compound, case, functional, remark, "ΔEB(Zn 1s, initial state) with respect to the pristine-film Zn average [eV]", "Zn 1s BE shift (initial state only, same atom, defective minus pristine) [eV]"
"InGaZnO4 (amorphous, low density, 5.24 g/cm³)", "Zn atom (bonded to 4 O; 3.93 Å from the defect) at an O vacancy holding two H (charge +2; as one H on metal and a hydroxyl; the missing O was bonded to 2 Ga and 1 Zn; nearest metals Ga at 1.7 Å, Ga at 1.9 Å, In at 4.0 Å, Ga at 4.0 Å and Zn at 4.2 Å)", r2SCAN meta-GGA, "not checked against measurements; a learned potential made the glass; without the cell's charged background, about 0.2 eV higher per unit of positive charge; with the core hole its sign may differ", -0.08, 0.03